DFT results

| Formula | Space group | Case | Functional | Remark | Result | lab value |
|---|---|---|---|---|---|---|
| clean (100) surface of TiN | - | WOCl4 adsorbed, A = 1.16 nm² per cell | transition-state theory on r2SCAN+rVV10 | not checked against measurements | Arrhenius activation energy of molecular desorption (250 °C) 4.99 eV; log10 of the prefactor of molecular desorption in s⁻¹ (250 °C) 18.6; log10 of the rate constant of molecular desorption in s⁻¹ (150 °C) -40.9; log10 of the rate constant of molecular desorption in s⁻¹ (250 °C) -29.5; log10 of the rate constant of molecular desorption in s⁻¹ (350 °C) -21.8; log10 of the rate constant of molecular desorption in s⁻¹ (450 °C) -16.2 | - |
| wurtzite ZnO | P63mc, #186 | zinc-site lithium, total spin moment of 1 μB in the 0 charge state and 0 μB in the -1 charge state | HSE06 | this level is far from its measurements | transition level above valence band (0/-1) 0.15 eV; transition level below conduction band (0/-1) 2.40 eV | ZnO (P63mc): defect level above the valence band 0.65 eV (for Li, acceptor, -/0, Li on Zn site, uncertainty 0.10 eV, photoluminescence thermal quenching), defect level above the valence band 800 meV (for Li, deep acceptor, Li on Zn site) |
| model SiOCH: methylated a-SiO2, 2.8 Si-CH3 nm⁻², 1.4 OH nm⁻² | - | reaction OH* + Hthd → thd* + H2O (Hthd = 2,2,6,6-tetramethyl-3,5-heptanedione (enol)), A = 1.45 nm² per cell | rev-vdW-DF2//r2SCAN+rVV10 | not checked against measurements; one patch of a glass that a learned potential made; the slab may have a lower form | reaction energy (from the separated reactants to the separated products) -0.03 eV | - |
| N_O in a-Ga2O3 | - | - | HSE06 (relaxed in HSE06) | a learned potential made the glass; not checked against measurements, and a related check on crystals missed | standard deviation over sites of the transition level (+1/-1) 0.25 eV; standard deviation over sites of the transition level (+1/0) 0.51 eV; standard deviation over sites of the transition level (0/-1) 0.20 eV; standard deviation over sites of the transition level above valence band (+1/-1) 0.28 eV; standard deviation over sites of the transition level above valence band (+1/0) 0.53 eV; standard deviation over sites of the transition level above valence band (0/-1) 0.23 eV | - |
| attack by water, facilitated by aqueous H2PO4⁻, that cleaves the Si–N linkage of a SiF3-N(SiH3)2 cluster representing silicon nitride | - | plus 3 explicit H2O, etchant conc. 1 M, proceeding associatively | ωB97M-V/SMD//B3LYP-D4 | this method missed its lab check; the change with temperature is unreliable; another path, with a much lower barrier, may be taken instead; ωB97M-V's Si-N barriers are far below those from measured etch rates | Gibbs energy barrier at 80 °C (largest rise from the reactants or any minimum reached first, even off the path) 45.4 kJ/mol; log10 of the Eyring rate per bond in s⁻¹ (80 °C, 1 mol/L of etchant) 6.2; Gibbs energy barrier at 160 °C (largest rise from the reactants or any minimum reached first, even off the path) 60.4 kJ/mol; log10 of the Eyring rate per bond in s⁻¹ (160 °C, 1 mol/L of etchant) 5.7 | - |
| a-GaZnO (Ga:Zn = 5:1) | - | O atom (neighbours Ga at 1.89 Å (which has 5 O), Ga at 1.91 Å (3 O), Ga at 2.02 Å (5 O), Zn at 2.39 Å (5 O); 2.32 Å from the defect) at an O vacancy (charge +1; the missing O was bonded to 3 Ga; nearest metals Ga at 1.6 Å, Ga at 2.7 Å, Ga at 2.8 Å, Ga at 3.1 Å and Ga at 3.4 Å) | LAK on r2SCAN geometries | a learned potential made the glass; this form is never the stable one in HSE06 | net s spin on the atom (in its PAW sphere) 0.007 electrons; net p spin on the atom (in its PAW sphere) 0.053 electrons | - |
| beta-Si3N4 | P63/m | P on N's site, in its lowest form at each charge | HSE06 | not checked against measurements | relaxation volume (charge 0) 11.0 Å³; slope of the formation energy with tensile biaxial strain in the (001) plane (charge 0) -247 meV/%; slope of the formation energy with tensile strain under uniaxial stress along [100] (charge 0, minimum over orientations) -190 meV/%; slope of the formation energy with tensile strain under uniaxial stress along [100] (charge 0, maximum over orientations) 69 meV/% | - |
| bare Al0.25Ga0.75N(10-10) | - | reaction Ga(CH3)3(g) → Ga(CH3)2* + CH3* (dissociative adsorption; Ga(CH3)2 goes to the N atom and CH3 to the Ga atom) at two bonded surface atoms (bare Ga and bare N), A = 1.29 nm² per surface cell | RPBE//r2SCAN+rVV10 | not checked against measurements; one random arrangement of the alloy | adsorption energy before reaction (negative if bound) -0.28 eV; reaction energy (from the separated reactants to the product) -1.21 eV | - |
| amorphous InGaZnO4 with a low mass density of 4.75 g cm⁻³ | - | metal atom (of those within 4 Å) whose 1s level changes most at an O vacancy (charge +2) | r2SCAN ΔSCF | not checked against measurements; a learned potential made the glass; without the cell's charged background, about 0.2 eV higher per unit of positive charge; some sites include a lasting rearrangement of the glass | core-level Ga 2p binding-energy shift (relative to its element's mean in the defect-free film, mean over 8 sites where that is Ga) 0.45 eV; core-level Ga 2p binding-energy shift (relative to its element's mean in the defect-free film, lowest of 8 sites where that is Ga) -0.50 eV; core-level Ga 2p binding-energy shift (relative to its element's mean in the defect-free film, highest of 8 sites where that is Ga) 1.05 eV; core-level Zn 2p binding-energy shift (relative to its element's mean in the defect-free film, mean over 10 sites where that is Zn) 0.73 eV; core-level Zn 2p binding-energy shift (relative to its element's mean in the defect-free film, lowest of 10 sites where that is Zn) -0.08 eV; core-level Zn 2p binding-energy shift (relative to its element's mean in the defect-free film, highest of 10 sites where that is Zn) 1.62 eV | - |
| Na–Na pair (neutral atoms, isolated) | - | lowest state found, referenced to the free atoms | scalar-relativistic LDA | not checked against measurements | interaction energy (0.8 Å apart) 89.77 eV; interaction energy (0.9 Å apart) 54.60 eV; interaction energy (1 Å apart) 33.03 eV; interaction energy (1.1 Å apart) 20.19 eV; interaction energy (1.2 Å apart) 12.55 eV; interaction energy (1.3 Å apart) 7.951 eV | - |
| CH4 adsorbed on Ru(10-15) | - | - | rev-vdW-DF2 | - | zero-point energy change on adsorption 0.01 eV; net Bader charge on the adsorbate 0.02 e; work function change on adsorption (one adsorbate per 1.35 nm²) -0.34 eV; highest harmonic wavenumber of the adsorbate 3070 cm-1 | - |
| w-AlN with 16.7% B on the cation sublattice, ordered as complete columns parallel to c | - | fully relaxed Al40B8N48 supercell | r2SCAN | the same calculation in r2SCAN+rVV10 missed its lab check | electromechanical coupling kt² 5.3 % | - |
| gaseous SO2H2⁺ | - | doublet, cation of: dihydridodioxosulfur | ωB97X-D3(BJ) | the ion is at best metastable | Hirshfeld charge on the S atom 0.68 e; least positive Hirshfeld charge on one O atom -0.14 e; most positive Hirshfeld charge on one O atom 0.07 e; Hirshfeld charge on each H atom 0.19 e; Hirshfeld spin population on the S atom 0.09; lowest Hirshfeld spin population on one O atom -0.01 | - |
| tetragonal (P42/nmc) HfO2 with Gd on 6.25% of the cation sites, Si on 3.12% of the cation sites and compensating vacancies on 1.56% of the O sites | - | stress-free, one quasi-random Hf29Gd2SiO63 cell | PBEsol | not checked against measurements; the cell is held, and may deform if free | mean optical permittivity 5.07 | - |
| diamond cubic Si | Fd-3m | Sb on Si's site next to Zn on Si's site, charge 0, spin 1/2, about Cs symmetry, nucleus: Si with 4 Si at 2.36 to 2.37 Å, 3.81 Å from the atom with the most spin, mean of 2 alike | HSE06 | probably depends on the cell's size | net spin on the atom (in its Voronoi cell) 0.030 electrons; net s spin on the atom (in its PAW sphere) 0.001 electrons; net p spin on the atom (in its PAW sphere) 0.013 electrons; net d spin on the atom (in its PAW sphere) 0.001 electrons | - |
| gaseous PtBr2⁺ | - | doublet, cation of: platinum dibromide | r2SCAN-D4//ωB97X-D3(BJ) | a ground state's spin is unsure | electronic energy of the quartet relative to the doublet -0.05 eV | - |
| TiO2 in the rutile structure with Ti partially replaced by Sc and W (2 and 1, respectively, in 8 formula units) | - | zero-stress geometry, most favorable configuration found, SG Imm2, directions from the ideal rutile cell, a ≤ b | PBEsol | the same calculation in r2SCAN+rVV10 missed its lab check; the cell is polar, so this may be a frozen ferroelectric's response; undoped rutile TiO2 comes out much too soft | soft-mode frequency along a 122 cm-1; soft-mode frequency along b 122 cm-1; soft-mode frequency along c 92 cm-1; soft-mode share of the ionic permittivity along a 0.26; soft-mode share of the ionic permittivity along b 0.26; soft-mode share of the ionic permittivity along c 0.68 | - |
| a-InZnO (In:Zn = 5:1) | - | In atom (bonded to 5 O; 2.80 Å from the defect) at an O vacancy (charge 0; the missing O was bonded to 4 In; nearest metals In at 1.8 Å, In at 2.0 Å, In at 2.8 Å, In at 2.8 Å and In at 3.7 Å) | r2SCAN | such values missed their lab check, which had only other elements; a learned potential made the glass; the structure isn't a minimum in HSE06; it may ionize in a larger cell; includes a lasting rearrangement of the glass | quadrupole coupling C_Q of ¹¹⁵In -157 MHz; field-gradient asymmetry η 0.69 | - |
| clean W(110) | - | Mo(CO)6 adsorbed on a full inhibitor layer of 2,2,6,6-tetramethyl-3,5-heptanedione (enol) (bound by Hthd → C11H19O2* + ½ H2; 1.3 per nm²), 1.48 nm² periodic slab, gas held at 10 Pa | transition-state theory on r2SCAN+rVV10 | not checked against measurements; it binds more strongly between the inhibitors; its electronic state is in doubt; with estimated vibrations | log10 of the equilibrium fractional coverage by the intact molecule, ignoring reactions (250 °C) -8.2 | - |
| gaseous SnMe2Cl2⁻ | - | doublet, anion of: dichlorodimethyltin | ωB97X-D3(BJ) | - | Hirshfeld charge on the Sn atom 0.29 e; Hirshfeld charge on each methyl ligand -0.20 e; Hirshfeld charge on each Cl atom -0.45 e; Hirshfeld spin population on the Sn atom 0.58; Hirshfeld spin population on each methyl ligand 0.08; Hirshfeld spin population on each Cl atom 0.13 | - |
| monoclinic HfO2 | P21/c, #14 | hafnium-site tantalum, charge 0, spin 1/2, about C1 symmetry, nucleus: Hf with 7 O at 2.05 to 2.25 Å, 3.44 Å from the atom with the most spin | r2SCAN on HSE06 geometries | - | net spin on the atom (in its Voronoi cell) 0.013 electrons | - |
| Sb_2 cluster on bare TaN(100) with a distorted cubic structure of the substrate | - | most stable horizontal arrangement | PBEsol | a soft, vacancy-free slab, unlike the real crystal | shortest Sb-Sb distance within the cluster 2.85 Å; shortest distance to a surface Ta atom 2.92 Å; net Bader charge on the cluster -0.69 e; net Hirshfeld spin moment on the cluster 0.0 μB; adhesion energy against the free cluster frozen in this shape (positive if bound) 4.21 eV | - |
| one W atom on free-standing monolayer 1H-MoSe2 with a vacancy of one Mo and three of its Se neighbours (cut from the upper face) | - | where it lands from above, in a periodic sheet of 77 atoms | r2SCAN+rVV10 | - | highest filled level relative to the vacuum (on the atom's side) -5.39 eV; lowest empty level relative to the vacuum (on the atom's side) -4.80 eV | - |
| SiH3 adsorbed on Ni/Si-terminated NiSi(111) precovered with 5.2 CH3 per nm² | - | 1.16 nm² cell | r2SCAN+rVV10//rev-vdW-DF2 | the same calculation in rev-vdW-DF2 missed its lab check on clean surfaces | formation energy (against SiH4(g) and H2(g)) -0.52 eV; change in adsorption energy from the clean surface (positive if weaker) 0.45 eV | - |
| reaction of Ni(acac)2* with O* to form Ni(CH3C(O)CHC(CH2)O)(acac)* and OH* on the Ni(111) surface | - | acac: acetylacetonate | rev-vdW-DF2 | this method puts whole depositions too far uphill | reaction energy (each species adsorbed separately) -0.08 eV | - |
| B-doped wurtzite Al0.67Sc0.33N with B on 16.7% of cation sites | - | film orientation (0001), 0% biaxial strain, Al24Sc16B8N48 simulation cell, one quasi-random structure | r2SCAN+rVV10 | - | mean Born effective charge of Al (perpendicular to c) 2.64 e; mean Born effective charge of Al (along c) 2.80 e; mean Born effective charge of Sc (perpendicular to c) 3.17 e; mean Born effective charge of Sc (along c) 3.40 e; mean Born effective charge of B (perpendicular to c) 2.49 e; mean Born effective charge of B (along c) 2.20 e | - |
| cubic cobalt silicide (CoSi) | P213, #198 | hydrogen at an interstitial site | RPBE | not checked against measurements | formation energy relative to that of H's most stable site (extreme Co-rich limit, where a native defect costs no energy) 0.40 eV; formation energy relative to that of H's most stable site (extreme Si-rich limit, where a native defect costs no energy) 0.28 eV; formation energy relative to that of H's most stable site (chemical potentials midway between their two extremes) 0.00 eV | - |
| Hf0.5Zr0.5O2:Mg (Pca2₁, 3.12% cation-site substitution, 1.56% of O sites vacant for charge balance) | - | epitaxially strained to the (001) plane of the polar phase at +2% biaxial strain, in its own lowest-energy orientation, single Zr16Hf15MgO63 SQS | r2SCAN | not checked against measurements | shortest edge of the pseudocubic cell 4.998 Å; middle edge of the pseudocubic cell 5.150 Å; longest edge of the pseudocubic cell 5.363 Å | - |
| gaseous N2F2 | - | name: difluorodiazene | r2SCAN-D4//ωB97X-D3(BJ) | not checked against measurements | adiabatic electron affinity (the anion is in loosely held pieces) 3.57 eV; anion vertical detachment energy (the anion is in loosely held pieces) 5.01 eV | - |
| freestanding (001)-oriented ZrO2 thin film 6 cation layers thick, cut from the ferroelectric orthorhombic Pca2_1 phase | - | polar axis c, 1×2 cell, with 2 × (OH⁻ added on the positive face and H⁺ added on the negative face), doped with 1 Al for Zr and 1 interstitial H per 53 Å² cell, dopants in the outermost cation layer at the polarization's negative face | LDA on r2SCAN+rVV10 geometries | not checked against measurements | solution energy (taking up corundum and H2O and giving off monoclinic ZrO2) -0.925 eV per Al | - |
| the gas-phase dissociative electron attachment e⁻ + i-C4H10 → iBu + H⁻ | - | parent molecule: isobutane | PBE0-D3(BJ)//ωB97X-D3(BJ) | not checked against measurements | thermochemical threshold energy at 0 K 3.57 eV | - |
| gas-phase ion-pair formation e⁻ + SnCl2(PMe3) → SnCl(PMe3)⁺ + Cl⁻ + e⁻ | - | - | ωB97M-V//ωB97X-D3(BJ) | not checked against measurements | thermochemical threshold energy at 0 K 6.37 eV | - |